Simulation summary

According to the learned potential PET-MAD (on structures that it relaxed and DFT didn't), MgCa3N (P21/m) (ion: F, by: interstitial) has a ML-potential diffusion barrier for interstitial fluorine along the most favourable path of 0.20 eV.